| compound | case | method | remark | Em of the substitutional Cl–Rh vacancy pair along [1̄01] [eV] | Em of the substitutional Cl–Rh vacancy pair along [12̄1] [eV] |
|---|---|---|---|---|---|
| Cl diffusion along the coincidence interface of Rh(111) with TiN(001) | matched at 16:11 surface cells, rotated by 4.3°, TiN strained by 2.4% and -0.8% | DFT-PBEsol | the same calculation in r2SCAN missed its lab check; an idealized interface | 2.19 | 2.19 |